Simulation summary

compound; space group; method; result
Li2CoSnS4; Pc, #7; PBE; energy of formation -0.74 eV/atom
Cu3Au2O6; C2, #5; r2SCAN; calculated band gap 0.25 eV
LiBaMgAuAs2; C2/m, #12; PBE; net moment 0.00 μB/atom
NiTiF6; R-3; r²SCAN+U+rVV10; energy of formation -3.14 eV/atom